## cubic NbMn4In (No. 216)
DFT (PBEsol) results
elastic stiffness constant C44: 87.40 GPa
largest local magnetic moment (spin contribution): 0.837 μB
polycrystalline Poisson's ratio ν (Hill average): 0.329
polycrystalline P-wave velocity: 6.050 km s⁻¹
shear sound speed (polycrystalline): 3.053 km s⁻¹
Debye characteristic temperature from elastic data: 433.3 K